Computed values

Within DFT (r2SCAN), CuMn4Ti5 (space group P4/mmm) is found to have a lattice constant a of 2.988 Å, a lattice constant c of 14.92 Å, a density of 6.516 g/cm³ and a mean distance to the nearest neighbour of 2.547 Å.
Within DFT (r2SCAN), MgNiSc2 (space group P4/mmm) is found to have a lattice constant a of 3.190 Å, a lattice constant c of 7.743 Å, a density of 3.643 g/cm³ and a mean distance to the nearest neighbour of 2.834 Å.
Within hybrid DFT (HSE06), B2GaP3 (space group Imm2) is found to have a lattice constant a of 3.376 Å, a lattice constant b of 10.22 Å, a lattice constant c of 4.889 Å, a density of 3.629 g/cm³ and a mean distance to the nearest neighbour of 2.029 Å.
AsGa6P3Sb2 (space group P3m1) was studied in DFT (r2SCAN), where its lattice constant a equals 4.044 Å, its lattice constant c equals 19.85 Å, its density equals 4.900 g/cm³ and its mean distance to the nearest neighbour equals 2.423 Å.
Within DFT (r2SCAN), SSc4Zr (space group C2/c) (P = 0.5 GPa) is found to have a lattice constant a of 15.20 Å, a lattice constant b of 5.913 Å, a lattice constant c of 6.353 Å, a density of 3.659 g/cm³, a mean distance to the nearest neighbour of 2.616 Å and a shortest distance from S to its first shell of neighbours of 2.474 Å.
Within DFT (r2SCAN), Cu2NbVO6 (space group R3) is found to have a lattice constant a of 5.090 Å, a lattice constant c of 14.15 Å, a density of 5.758 g/cm³, a mean distance to the nearest neighbour of 1.891 Å, a shortest distance from Cu to its first shell of neighbours of 2.049 Å and a longest distance from Cu to its first shell of neighbours of 2.292 Å.
Within hybrid DFT (HSE06), Hg2MgTe4Zn (space group P-4m2) (-1% [001] uniaxial strain) is found to have a lattice constant a of 4.567 Å, a lattice constant c of 12.73 Å, a density of 6.263 g/cm³, a mean distance to the nearest neighbour of 2.761 Å, a shortest distance from Hg to its first shell of neighbours of 2.829 Å and a longest distance from Hg to its first shell of neighbours of 2.831 Å.
O6PbPdPt2 (space group Cmmm) was studied in DFT (r2SCAN), where its lattice constant a equals 7.367 Å, its lattice constant b equals 10.55 Å, its lattice constant c equals 3.228 Å, its density equals 10.59 g/cm³ and its mean distance to the nearest neighbour equals 2.063 Å.
Within DFT (PBEsol), In2GaAs3 (space group C2/m) (at 1 GPa) is found to have a lattice constant a of 5.644 Å, a lattice constant b of 5.518 Å, a lattice constant c of 16.52 Å, a density of 6.769 g/cm³, a mean distance to the nearest neighbour of 2.650 Å and a shortest distance from In to its first shell of neighbours of 2.748 Å.
AuBa2N (space group Cmcm) ((001) plane strained biaxially by -2%) was studied in DFT (r2SCAN), where its lattice constant a equals 3.796 Å, its lattice constant b equals 19.59 Å, its lattice constant c equals 5.765 Å, its density equals 7.524 g/cm³, its mean distance to the nearest neighbour equals 2.823 Å and its shortest distance from N to its first shell of neighbours equals 2.659 Å.
Ti2Nb4Mo8AlAg (space group C2/m) was studied in DFT (r2SCAN), where its lattice constant a equals 14.95 Å, its lattice constant b equals 4.507 Å, its lattice constant c equals 7.815 Å, its density equals 8.771 g/cm³, its mean distance to the nearest neighbour equals 2.714 Å and its β of the conventional cell equals 99.88 °.
Bi4Br3Ca4IO8 (space group Cm) was studied in DFT (r2SCAN), where its lattice constant a equals 11.38 Å, its lattice constant b equals 11.23 Å, its lattice constant c equals 6.982 Å, its density equals 6.056 g/cm³, its mean distance to the nearest neighbour equals 2.482 Å and its β of the conventional cell equals 113.6 °.